monoclinic Mo2VS3Se3 (Cm, #8), 2D sheet, 1-layer-thick film / r2SCAN+D3(BJ) (remark: doubtful) / WF: 5.59 eV
rhombohedral MgBiO3 (R-3, #148), neutral Li_i center, 70-atom supercell, referenced to the pure elements / DFT-r2SCAN (remark: doubtful: the run may have ended in a false, metastable or unconverged electronic or spin state) / formation energy E_f: -1.93 eV
rhombohedral MgSc2HfO6 (R3, #146), neutral Sc_i center, 40-atom supercell, referenced to the pure elements / DFT-HSE06 (remark: doubtful: it includes the strain energy of another functional's geometry) / formation energy E_f: 4.18 eV
filled beta-Mn-type Mo3Pd2N (001), film thickness 10.2 Å / DFT-PBEsol / density of states within about 0.2 eV of the Fermi energy: 0.683 states/eV per atom